PBEsol ΔSCF on r²SCAN+rVV10 geometries predicts that a surface Cu atom (bonded to 9 Cu, and to C of the adsorbate; level with the adsorbate-free surface's top heavy atom) beside intact adsorbed dicobalt hexacarbonyl tert-butylacetylene on adsorbate-free Cu (111) facet (0.67 nm⁻² coverage) (remark: its lab check passed, but had no case like this; partly dissociated, with a bond stretched by over 18%) has a Cu 2p3/2 core-level binding energy relative to EF (calibrated against one experimental peak) of 932.72 eV and a Cu 2p3/2 CLS relative to the substrate component of -0.10 eV.